DFT results

Task: estimate the LAK on r2SCAN geometries result for an In atom (bonded to 6 O; 3.59 Å from the defect) at an O vacancy holding two H (charge +2; as one H on metal and a hydroxyl; the missing O was bonded to 1 In, 1 Ga and 1 Zn; nearest metals Zn at 1.9 Å, In at 2.1 Å, Ga at 2.7 Å, Zn at 3.4 Å and Zn at 3.4 Å) in amorphous InGaZnO4 of low density (5.53 g/cm³) (remark: such values missed their lab check, which had only other elements; a learned potential made the glass).
Answer: quadrupole coupling C_Q of ¹¹⁵In -216 MHz